DFT results

1. AgCd$_{2}$AlS$_{4}$ in I-42m, (101) face: DD-RSH-CAM, as a correction to r²SCAN DD-RSH-CAM electron affinity 3.98 eV, DD-RSH-CAM ionization potential of the most stable surface 7.11 eV
2. MgZn$_{4}$Te$_{5}$ in P3m1, (10-10) face: DD-RSH-CAM, as a correction to r²SCAN DD-RSH-CAM electron affinity 3.29 eV, DD-RSH-CAM ionization potential of the most stable surface 6.00 eV
3. BiHg$_{4}$Se$_{2}$Cl$_{5}$ in P2$_{1}$/c, (011) face: DD-RSH-CAM, as a correction to r²SCAN+rVV10 DD-RSH-CAM electron affinity 3.61 eV, DD-RSH-CAM ionization potential of the most stable surface 7.21 eV
4. Zn$_{2}$(BO$_{3}$)(OH) in P2$_{1}$, (001) face: DD-RSH-CAM, as a correction to r²SCAN+rVV10 (remark: about 1.3 eV less on a face of like energy) DD-RSH-CAM electron affinity 2.18 eV, DD-RSH-CAM ionization potential of the most stable surface 9.77 eV
5. antifluorite magnesium germanide in Fm-3m, (111) face: DD-RSH-CAM, as a correction to r²SCAN DD-RSH-CAM electron affinity 2.83 eV, DD-RSH-CAM ionization potential of the most stable surface 3.32 eV
6. Bi$_{3}$AlO$_{6}$ in Cmc2$_{1}$, (110) face: DD-RSH-CAM, as a correction to r²SCAN (remark: the crystal distorts in a learned potential) DD-RSH-CAM electron affinity 2.14 eV, DD-RSH-CAM ionization potential of the most stable surface 6.75 eV
7. Mg$_{2}$SeS in P-4m2, (100) face: DD-RSH-CAM, as a correction to r²SCAN (remark: from the mean of two faces 0.5 eV apart) DD-RSH-CAM electron affinity 2.76 eV, DD-RSH-CAM ionization potential of the most stable surface 7.54 eV
8. Ca2PO3N in Pnma, (010) surface: DD-RSH-CAM, as a correction to r²SCAN (remark: about 1.6 eV less on a face of like energy) DD-RSH-CAM electron affinity 0.02 eV, DD-RSH-CAM ionization potential of the most stable surface 6.83 eV